First-principles data

Q: What does r²SCAN give for HfIn (P2/m)?
A: The distance between nearest hafnium atoms is 3.04 Å and the minimum hafnium–indium bond distance d_min is 3.06 Å.

Task: estimate the r²SCAN result for MgSc5Se6 (C2/m).
Answer: minimum magnesium–selenium bond distance d_min 2.67 Å and minimum scandium–selenium bond distance d_min 2.72 Å

Task: estimate the r²SCAN+rVV10 result for rhombohedral BaSrAuI (R3m, No. 160).
Answer: minimum strontium–gold bond distance d_min 3.13 Å, minimum barium–gold bond distance d_min 3.20 Å and minimum strontium–iodine bond distance d_min 3.63 Å

Q: What does r²SCAN+rVV10 give for K3Y3ZrS8 (R-3m)?
A: The minimum zirconium–sulfur bond distance d_min is 2.60 Å, the minimum yttrium–sulfur bond distance d_min is 2.73 Å and the minimum potassium–sulfur bond distance d_min is 3.16 Å.